Computed values

At the HSE06 level, AcSBr (P21/c) shows a calculated minimum vertical gap between the valence and conduction bands of 4.21 eV, a calculated band gap with SOC of 4.13 eV and a calculated spin-orbit-corrected direct band-gap energy of 4.18 eV.
According to HSE06, MgV3O(PO4)3 (No. 4) has a calculated minimum vertical gap between the valence and conduction bands of 2.34 eV.
According to HSE06, C13H10F3NO2 (P-1) has a calculated minimum vertical gap between the valence and conduction bands of 2.52 eV and a calculated band gap with SOC of 2.36 eV.
According to HSE06, NiPaIrO6 (No. 102) has a calculated minimum vertical gap between the valence and conduction bands of 1.67 eV.
According to HSE06, Fe2CrO5 (C2/c) has a calculated minimum vertical gap between the valence and conduction bands of 2.10 eV.
At the r2SCAN+rVV10 level, FrK3Te2 (Pmc21) shows a calculated minimum vertical gap between the valence and conduction bands of 2.36 eV, a calculated band gap with SOC of 2.15 eV and a calculated spin-orbit-corrected direct band-gap energy of 2.15 eV.
According to HSE06, SrMnPuO6 (P-31c) has a calculated minimum vertical gap between the valence and conduction bands of 2.64 eV.
At the HSE06 level, C4H6ClLiO6 (No. 2) shows a calculated minimum vertical gap between the valence and conduction bands of 7.10 eV and a calculated band gap with SOC of 7.08 eV.